Simulation summary

Crystal; Symmetry; Case; Method; Volume [Å^3/atom]
YSc3O8; Cm; +1.6% biaxial strain in the (010) plane; r2SCAN; 11
SrHg3Ga; I4mm; +0.75% uniaxial strain along [100]; PBEsol; 25